DFT results

WC run on AuNi₄Co₂Fe (Pmm2) finished: electronic density of states near the Fermi level (within about 0.2 eV) = 1.002 states/eV per atom, electron spin polarization in an energy window around EF = -67.49 %, max. atomic spin moment ms = 2.679 μB
LDA run on BaSrTi2O6 (Pmm2), +0.8% uniaxial strain along [001] (remark: doubtful) finished: reciprocal of the direction-averaged inverse hole effective mass = 1.192 m_0